Calculated properties

With RPBE//rev-vdW-DF2, we obtain for the reaction Si2Cl6* → SiCl2SiCl3* + Cl* on Si-terminated tetragonal MoSi2(112) precovered with 4.8 I per nm² (1.24 nm² cell) (remark: the barrier may be too high, as the path starts above the reactants' lowest state; the surface itself rearranges; the layer rearranges into a higher form than its reference, and a lower one may exist; the clean surface's value is doubtful; it binds differently on the clean surface) a transition-state destabilisation relative to the clean surface, both energies referenced to the gas (positive = less stable) of 2.70 eV.

With HISS, we obtain for O at an interstitial site in amorphous In-Ga-Zn oxide (In:Ga:Zn = 1:2:1 at. ratio) (remark: a learned potential made the glass; not checked against measurements; it may sooner change its charge at most sites; a lower hop is often missed) a standard deviation over sites of the lowest single-hop barrier (charge 0, the O-O bond passes to another pair of O) of 0.30 eV.

Calculations on Si on Hf's site next to a vacancy of O in HfZrO4 (Pc) (on the O site with 2 Hf + 1 Zr neighbours at a mean 2.11 Å, net spin 0 μB at charge +2 and 1 μB at charge +1) with DFT-HSE06 (remark: one charge is never the lowest (negative U); such barriers missed their lab check, and real ones can be far lower) yield an electron capture barrier from Marcus theory (initial charge state +2) of 0.01 eV.

Calculations on the W(CH3)6···H pre-reaction complex for gas-phase abstraction leading to W(CH2)(CH3)5 + H2 (spin multiplicity 2) with ωB97X-D3(BJ) yield an entropy difference ΔS vs. free reactants (298 K, 1 bar) of -67.3 J/(mol K), a sum of Hirshfeld charges on the atoms of the first reactant of -0.01 e and a N_α − N_β on the first reactant fragment of 0.02.

With r2SCAN ΔSCF on r2SCAN+rVV10 geometries, we obtain for a Si atom (bonded to 2 N and 2 C) of intact adsorbed SiMe2(NMe2)2 on pristine Pd(111) (adsorption density 0.95 nm⁻²) (remark: not checked against measurements) a core-level Si 2p3/2 binding-energy shift (relative to Si bonded to 2 N and 2 C in gaseous SiMe2(NMe2)2, after adding the adsorbate-free surface's work function) of 0.84 eV, an initial-state part of the Si 2p3/2 shift (relative to Si bonded to 2 N and 2 C in gaseous SiMe2(NMe2)2, after adding the adsorbate-free surface's work function) of 2.74 eV and a final-state (screening) part of the Si 2p3/2 shift (relative to Si bonded to 2 N and 2 C in gaseous SiMe2(NMe2)2, after adding the adsorbate-free surface's work function) of -1.90 eV.

Calculations on the reaction Ge-Se + HCl → Ge-Cl + H-Se of one molecule with one Ge-Se bond in GeSe2 glass (at a typical Ge–Se–Ge linkage of 102°, breaking bond 2.36 Å, target Ge bonded to 4 Se, leaving Se to 2 Ge) with transition-state theory on r2SCAN+rVV10 (remark: not checked against measurements; a learned potential made the glass; no tunnelling or back reaction) yield a log₁₀(k_0/s⁻¹) at 900 °C, with the zero-point term absorbed into the prefactor k_0 of 13.2.

Calculations on a selenium substitutional on oxygen (SeO) in α-Al2O3 (No. 167) (charge +1, spin 1/2, about C2 symmetry, nucleus: Al with 5 O at 1.76 to 2.12 Å and 1 Se at 2.33 Å, 2.33 Å from the atom with the most spin, mean of 2 alike) with DD-PBE0 on HSE06 geometries (remark: this charge is never the stable one) yield a ²⁷Al quadrupolar coupling constant of -9.18 MHz and a Voronoi spin population of the atom of 0.024 electrons.

Calculations on an O atom (bonded to 2 In and 2 Zn; 2.97 Å from the defect) at an O vacancy (charge 0; the missing O was bonded to 1 In and 2 Zn; nearest metals In at 1.2 Å, Zn at 1.8 Å, Zn at 1.8 Å, In at 3.4 Å and Zn at 3.5 Å) in amorphous oxide of In and Zn in the atomic ratio 1:1 with DFT-r2SCAN (remark: not checked against measurements; a learned potential made the glass; with the core hole its sign may differ) yield an O 1s BE shift (initial state only) vs. mean O BE of the defect-free film of 0.19 eV and an O 1s BE shift (initial state only, same atom, defective minus pristine) of 0.12 eV.